Calculated properties

Within r2SCAN, a Si–N defect pair (SiLa–NO) in hexagonal lanthanum(III) oxide (charge 0, on the O site with 4 La at 2.37 to 2.45 Å, atom: O with 1 Si at 1.68 Å and 3 La at 2.64 to 2.73 Å, 1.7 Å from the defect) is found to have a Bader charge of O (ground state) of -1.56 e and a change in the Bader charge of O (from the perfect crystal) of -0.20 e. A surface O atom (bonded to H and Hf, and to In of the adsorbate; accepting an H bond from O; 0.3 Å below the adsorbate-free surface's top heavy atom) beside the adsorbed product of the step O-H* + InMe3 → O-InMe2* + CH4 on (-111) face of monoclinic-phase HfO2 hydroxylated to 2.3 terminal and 2.3 bridging OH nm⁻² with 2.3 coadsorbed H2O nm⁻² (coverage 0.76 per nm²) was studied in r²SCAN on r²SCAN+rVV10 geometries (remark: the product may have lower forms), where its Bader charge of O (ground state) equals -1.33 e and its Bader charge of O (with the core hole, counting its charge) equals -0.84 e. Within r2SCAN, Ge on Zr's site next to Nb on Zr's site in monoclinic ZrO2 (P21/c) (charge +1, atom: O with 1 Ge at 1.93 Å, 1 Nb at 2.13 Å and 1 Zr at 2.20 Å, 1.9 Å from the defect) is found to have a Bader charge of O (ground state) of -1.27 e and a change in the Bader charge of O (from the perfect crystal) of 0.03 e.